B2NP (space group No. 35); GFN1-xTB (tight binding); volume 12.7 Å³ per atom
Ti4TaC2N3 (space group No. 160); DFT (LDA); density of states N(E) averaged over approximately EF ± 0.2 eV 0.359 states/eV per atom